Simulation summary

gallium diffusion along the Σ11 (113)[1-10] symmetric tilt grain boundary in face-centered cubic rhodium; r²SCAN (remark: this method missed its lab check); ΔE_seg (reference: most stable solute site in bulk Rh, negative = segregation favored): -0.17 eV